Calculated properties

Calculations on YNiB₂ (yttrium nickel boride) [Amm2] (+2.25% [100] uniaxial strain) with DFT (LDA) yield an average volume per atom of 13.1 Å^3/atom.

With MACE-MPA-0 (machine-learned potential), we obtain for pyrite-type SiN₂ an average volume per atom of 7.4 Å^3/atom.

Calculations on NaSr2SbO [P4/mmm] with DFT-PBEsol yield an average volume per atom of 24.0 Å^3/atom.

With MACE-MPA-0 (machine-learned potential), we obtain for BaSrIn₄O₈ (barium strontium indium oxide) [P3̄1m] an elastic tensor component C11 of -72.26 GPa, an elastic tensor component C12 of 256.2 GPa, an elastic tensor component C13 of 45.48 GPa, an elastic tensor component C33 of 109.8 GPa and an elastic tensor component C44 of 17.32 GPa.